Simulation summary

| Formula | Symmetry | Functional | Result |
|---|---|---|---|
| Sn3(PO4)F3 | R3 | DFT (r2SCAN) | energy above hull 0.0 meV/atom; cohesive energy 4.64 eV/atom; density 4.41 g/cm³; formation energy with spin-orbit coupling -2.161 eV/atom |
| Y3Mg3Ir2Cu | P-62m | DFT (r2SCAN) | formation energy -0.55 eV per atom |
| Mg2AgZn3 | R-3m | DFT (r2SCAN) | shear modulus 51.0 GPa; Young's modulus 126 GPa; Poisson ratio 0.24; density 5.86 g/cm³; hydrostatic bulk modulus 80.0 GPa; universal anisotropy index 0.26 |
| Ni9SnSb2 | P4/mmm | DFT (r2SCAN) | colour CIELAB (L*) 82; colour CIELAB (a*) 1; colour CIELAB (b*) 13; colour CIELAB (C*) 13 |
| La5Y3 | Cmmm | DFT (r2SCAN) | elastic constant (C44) 27.2 GPa; elastic constant (C55) 25.1 GPa; elastic constant (C66) 23.0 GPa |
| La2Pt4GeAs3 | P-4m2 | DFT (r2SCAN) | nearest neighbours (Pt–As) 2.48 Å; nearest neighbours (Pt–Ge) 2.52 Å; nearest neighbours (La–Pt) 3.32 Å |
| Cu2ZnZrS4 | I-42m | DFT (r2SCAN) | nearest neighbours (Cu–S) 2.31 Å; nearest neighbours (Zn–S) 2.34 Å; nearest neighbours (Zr–S) 2.44 Å |
| TiCuGaGe | P4/nmm | DFT (r2SCAN) | unscreened plasma energy of free electrons 4.83 eV; least unscreened plasma energy over polarisations 4.41 eV; lowest plasmon 16.57 eV; sunlight absorbed by an opaque piece 42 %; daylight through a 10 nm film 22 %; width of hyperbolic range 0.00 eV |